| formula | theory | energy from the start [eV] |
|---|---|---|
| HfO2: monoclinic HfO2 with 1 O and 4 H added, in charge state +2, structure 7d318e | PBEsol | -0.44 |
| Si: the Si(001) surface with 1 Br, 1 Cl and 2 H added, structure 71cc8a | DFT-r2SCAN | -2.51 |
| GaN defect structure 239588 (atoms added: 1 F, 1 Mg and 2 H, atoms removed: 1 Ga and 1 N, charge: +1) | PBEsol | -0.12 |